| Crystal | Space group | Case | Functional | Remark | Result |
|---|---|---|---|---|---|
| rhodium aluminide (RhAl) | Pm-3m, cubic | - | DFT (r2SCAN) | not checked against measurements | bulk ballistic conductance per unit area along [011] at 300 K 0.412 ×10¹⁵ S/m² |
| Cu | Fm-3m | - | DFT (r2SCAN) | not checked against measurements | bulk ballistic conductance per unit area along [1-21] at 300 K 1.13 ×10¹⁵ S/m² |
| Co | Fm-3m | - | RPBE on rescaled PBEsol geometries | not checked against measurements | bulk ballistic conductance per unit area along [110] at 300 K 1.59 ×10¹⁵ S/m² |
| TiSi2 | Fddd | with a the shortest axis and c the longest | PBEsol on rescaled r2SCAN geometries | not checked against measurements | bulk ballistic conductance per unit area along [001] at 300 K 0.539 ×10¹⁵ S/m² |
| tantalum (Ta) | Im-3m, cubic | - | DFT (r2SCAN) | not checked against measurements | bulk ballistic conductance per unit area along [110] at 300 K 1.70 ×10¹⁵ S/m² |
| ruthenium aluminide (RuAl) | Pm-3m, cubic | - | PBEsol on rescaled r2SCAN geometries | not checked against measurements | bulk ballistic conductance per unit area along [1-21] at 300 K 1.37 ×10¹⁵ S/m² |
| tantalum phosphide (TaP) | I4_1md, tetragonal | - | PBEsol on rescaled r2SCAN geometries | not checked against measurements | bulk ballistic conductance per unit area along [010] at 300 K 0.0510 ×10¹⁵ S/m² |
| Al | Fm-3m | - | DFT (r2SCAN) | not checked against measurements | bulk ballistic conductance per unit area along [10-1] at 300 K 1.37 ×10¹⁵ S/m² |
| ruthenium monosilicide (RuSi) | Pm-3m, cubic | - | PBEsol on rescaled r2SCAN geometries | not checked against measurements | bulk ballistic conductance per unit area along [110] at 300 K 0.451 ×10¹⁵ S/m² |
| titanium nitride (TiN) | Fm-3m, cubic | - | PBEsol on rescaled r2SCAN geometries | not checked against measurements | bulk ballistic conductance per unit area along [110] at 300 K 1.27 ×10¹⁵ S/m² |
| scandium trialuminide (Al3Sc) | Pm-3m, cubic | - | PBEsol on rescaled r2SCAN geometries | not checked against measurements | bulk ballistic conductance per unit area along [100] at 300 K 0.584 ×10¹⁵ S/m² |
| iridium (Ir) | Fm-3m, cubic | - | PBEsol on rescaled r2SCAN geometries | not checked against measurements | bulk ballistic conductance per unit area along [110] at 300 K 2.04 ×10¹⁵ S/m² |
| tungsten (W) | Im-3m, cubic | - | PBEsol + non-self-consistent spin-orbit coupling on rescaled r2SCAN geometries | not checked against measurements | bulk ballistic conductance per unit area along [110] at 300 K 0.824 ×10¹⁵ S/m² |
| tungsten carbide (WC) | P-6m2, hexagonal | - | RPBE on rescaled r2SCAN geometries | not checked against measurements | bulk ballistic conductance per unit area along [11-20] at 300 K 0.275 ×10¹⁵ S/m² |
| AlMo3 | Pm-3n, cubic | - | PBEsol + non-self-consistent spin-orbit coupling on rescaled r2SCAN geometries | not checked against measurements | bulk ballistic conductance per unit area along [10-1] at 300 K 0.482 ×10¹⁵ S/m² |
| Mo3Si | Pm-3n | - | DFT (r2SCAN) | not checked against measurements | bulk ballistic conductance per unit area along [1-10] at 300 K 0.781 ×10¹⁵ S/m² |
| CoSi2 | Fm-3m | - | RPBE on rescaled r2SCAN geometries | not checked against measurements | bulk ballistic conductance per unit area along [10-1] at 300 K 0.783 ×10¹⁵ S/m² |
| cobalt monosilicide (CoSi) | P2_13, cubic | - | PBEsol on rescaled r2SCAN geometries | not checked against measurements | bulk ballistic conductance per unit area along [110] at 300 K 0.0761 ×10¹⁵ S/m² |
| osmium (Os) | P6_3/mmc, hexagonal | - | PBEsol + non-self-consistent spin-orbit coupling on rescaled r2SCAN geometries | not checked against measurements | bulk ballistic conductance per unit area along [11-20] at 300 K 1.13 ×10¹⁵ S/m² |
| ZrN | Fm-3m | - | RPBE on rescaled r2SCAN geometries | not checked against measurements | bulk ballistic conductance per unit area along [110] at 300 K 1.11 ×10¹⁵ S/m² |
| NiAl | Pm-3m | - | DFT (r2SCAN) | not checked against measurements | bulk ballistic conductance per unit area along [1-10] at 300 K 1.03 ×10¹⁵ S/m² |
| rhodium silicide (RhSi) | P2_13, cubic | - | PBEsol on rescaled r2SCAN geometries | not checked against measurements | bulk ballistic conductance per unit area along [110] at 300 K 0.101 ×10¹⁵ S/m² |
| TaSi2 | P6222 | - | PBEsol on rescaled r2SCAN geometries | not checked against measurements | bulk ballistic conductance per unit area along [2-1-10] at 300 K 0.374 ×10¹⁵ S/m² |
| gold (Au) | Fm-3m, cubic | - | PBEsol + non-self-consistent spin-orbit coupling on rescaled r2SCAN geometries | not checked against measurements | bulk ballistic conductance per unit area along [1-21] at 300 K 0.884 ×10¹⁵ S/m² |